Simulation summary

A neutral Al-on-As antisite (site 1 of 8) in InAl3B4As8 in Cm, #8 (relative to the pure elements, supercell of 48 atoms) was studied in DFT-HSE06 (remark: doubtful: it includes the strain energy of another functional's geometry), where its formation energy equals 3.08 eV.